First-principles data

r²SCAN+rVV10 predicts that Rb2LiScI6 in Fm-3m, cubic has a volume of 38.7 Å³ per atom.
r2SCAN gives MgTi4MnBi2 in I4/mcm, tetragonal a net magnetic moment of 0.00 μB per atom.
r2SCAN gives MgCdFe2S5 in P3m1 a magnetisation with spins free to turn of 0.00 T and a net moment per magnetic atom with spins free to turn of 0.00 μB.
r²SCAN+rVV10 predicts that Rb2Al2Se3S in P1, triclinic has a formation energy of -1.38 eV per atom.